GGA-PBEsol run on 4H-CSi, F interstitial, in the lowest form on its migration path (remark: a rival form or path lies close; not checked against measurements) finished: lowest principal value of the defect elastic dipole, q = -1, Fermi energy at the valence-band maximum (expansion positive) = 10.6 eV, intermediate principal value of the elastic dipole tensor (positive = expansive) for charge state -1, Fermi level at the VBM = 10.6 eV, largest eigenvalue of the defect force-dipole tensor at charge -1, with the Fermi level at the valence band edge (positive when the defect expands the lattice) = 15.4 eV
HSE06 hybrid DFT run on monoclinic HfO₂ in P2₁/c, no. 14, Au substituting for Hf, in its lowest form at each charge (remark: not checked against measurements) finished: lowest principal value of the defect elastic dipole, q = +1, Fermi energy at the valence-band maximum (expansion positive) = -9.8 eV, intermediate principal value of the elastic dipole tensor (positive = expansive) for charge state +1, Fermi level at the VBM = 0.7 eV, largest eigenvalue of the defect force-dipole tensor at charge +1, with the Fermi level at the valence band edge (positive when the defect expands the lattice) = 8.2 eV
r2SCAN meta-GGA run on sapphire (Al₂O₃), Ta substituting for Al, in its lowest form at each charge (remark: the supercell may bias an open shell's anisotropy; not checked against measurements) finished: lowest principal value of the defect elastic dipole, q = +1, Fermi energy at the valence-band maximum (expansion positive) = 11.6 eV, intermediate principal value of the elastic dipole tensor (positive = expansive) for charge state +1, Fermi level at the VBM = 14.8 eV, largest eigenvalue of the defect force-dipole tensor at charge +1, with the Fermi level at the valence band edge (positive when the defect expands the lattice) = 19.5 eV
DD-r2SCAN run on w-AlN, C substituting for N neighboring B substituting for Al, in its lowest form at each charge (remark: not checked against measurements) finished: lowest principal value of the defect elastic dipole, q = -1, Fermi energy at the valence-band maximum (expansion positive) = -13.9 eV, intermediate principal value of the elastic dipole tensor (positive = expansive) for charge state -1, Fermi level at the VBM = -4.3 eV, largest eigenvalue of the defect force-dipole tensor at charge -1, with the Fermi level at the valence band edge (positive when the defect expands the lattice) = -3.1 eV
r2SCAN meta-GGA run on wurtzite GaN, Pb substituting for Ga, in its lowest form at each charge (remark: not checked against measurements) finished: lowest principal value of the defect elastic dipole, q = -1, Fermi energy at the valence-band maximum (expansion positive) = 21.0 eV, intermediate principal value of the elastic dipole tensor (positive = expansive) for charge state -1, Fermi level at the VBM = 21.0 eV, largest eigenvalue of the defect force-dipole tensor at charge -1, with the Fermi level at the valence band edge (positive when the defect expands the lattice) = 27.4 eV
HSE06 hybrid DFT run on m-O₂Zr, Sb substituting for Zr, in its lowest form at each charge (remark: not checked against measurements) finished: lowest principal value of the defect elastic dipole, q = -1, Fermi energy at the valence-band maximum (expansion positive) = 9.5 eV, intermediate principal value of the elastic dipole tensor (positive = expansive) for charge state -1, Fermi level at the VBM = 11.4 eV, largest eigenvalue of the defect force-dipole tensor at charge -1, with the Fermi level at the valence band edge (positive when the defect expands the lattice) = 15.5 eV
GGA-PBEsol run on diamond cubic Si in Fd3̄m, no. 227, Sn interstitial, in the lowest form on its migration path (remark: the same calculation in r2SCAN missed its lab check) finished: lowest principal value of the defect elastic dipole, q = +2, Fermi energy at the valence-band maximum (expansion positive) = 12.0 eV, intermediate principal value of the elastic dipole tensor (positive = expansive) for charge state +2, Fermi level at the VBM = 14.0 eV, largest eigenvalue of the defect force-dipole tensor at charge +2, with the Fermi level at the valence band edge (positive when the defect expands the lattice) = 14.3 eV